Calculated properties

We ran PBE0-D3(BJ) on the gas-phase reaction SnMe3Et → SnMe2Et + Me and found that its reactant Sn-C distance to the leaving group is 2.151 angstrom, its total Wiberg-Mayer bond order to the leaving ligand is 0.88, its compliance-based force constant of the bond that breaks is 210 N/m, its Q_Bader(L), L = leaving ligand, reactant geometry is -0.40 e and its electronic dissociation energy with fragments kept at their geometries in the reactant is 332 kJ/mol. We ran r²SCAN on Cr migration by the interstitial mechanism in wurtzite ZnO (space group P63mc) (path: the lowest for long-range travel within one plane, charge +3) (remark: not checked against measurements) and found that its E_mig is 1.35 eV and its migration volume ΔVm = ∂Em/∂P is 6.9 Å^3. When an isolated pair of neutral Be and N atoms (lowest electronic state found, head-on collision, by centre-of-mass energy) is calculated with scalar-relativistic MP2 (remark: not checked against measurements), the internuclear separation at closest approach for E = 1 eV is 1.140 angstrom, the internuclear separation at closest approach for E = 3 eV is 1.058 angstrom, the internuclear separation at closest approach for E = 10 eV is 0.917 angstrom, the internuclear separation at closest approach for E = 30 eV is 0.735 angstrom, the internuclear separation at closest approach for E = 100 eV is 0.4741 angstrom and the internuclear separation at closest approach for E = 300 eV is 0.3051 angstrom. We ran LAK on r²SCAN geometries on a Zn atom (bonded to 4 O at 1.87 to 2.07 Å) in a-InGaZnO (In:Ga:Zn = 3:1:2) (quenched, defect-free, sample ID 1) (remark: such values missed their lab check; a learned potential made the glass) and found that its ⁶⁷Zn quadrupole coupling constant (C_Q) is -30.2 MHz. When the band of the antisymmetric C-H stretch of CH3 bonded to N (the lower in wavenumber of 2 such; 5 modes per cell) at the reacting site before the step O-Hf(C5H5)(NMe2)2* → O-HfH(C5H5)(NMe2)* + MeN=CH2 (earlier: HfCp(NMe2)3 binds at O-H and loses NMe2 as HNMe2) on α-cristobalite SiO2(101) with 4.9 single silanols per nm² (1.6 nm² cell) is calculated with r²SCAN+rVV10 (remark: such values missed their lab check in r2SCAN+rVV10), the ω_harm (lowest mode of the band) is 2991 cm^-1, the harmonic wavenumber of the highest mode in the band is 3038 cm^-1, the band position in the harmonic approximation with the electric vector perpendicular to the surface is 2995 cm^-1 and the IR frequency in the harmonic approximation, with the E-field along the surface is 3009 cm^-1. When H_i in a-In-Ga-Zn-O (In:Ga:Zn = 3:2:1) (averaged over sites) is calculated with r²SCAN + transition-state theory (remark: a learned potential made the glass; not checked against measurements; in r2SCAN it would probably ionise first at some sites), the log10(rate/s⁻¹) at T = 100 °C, metal-bound H hopping to another metal by the lowest-barrier path, charge -1 is 3.3, the log10(rate/s⁻¹) at T = 250 °C, metal-bound H hopping to another metal by the lowest-barrier path, charge -1 is 6.1 and the log10(rate/s⁻¹) at T = 400 °C, metal-bound H hopping to another metal by the lowest-barrier path, charge -1 is 7.6. When F_i migration in hexagonal titanium (Ti) (space group P63/mmc) is calculated with r²SCAN+rVV10 on rescaled r²SCAN geometries (remark: not checked against measurements), the classical energy barrier to three-dimensional migration (no ZPE) is 1.57 eV and the 3D diffusion barrier with r2SCAN zero-point correction is 1.56 eV. When TaCp adsorbed on N-terminated ε-TaN(10-11) is calculated with rev-vdW-DF2 (remark: this method missed its lab check), the E_f [reference phases: Ta(s), CH4(g), H2(g)] is 3.93 eV.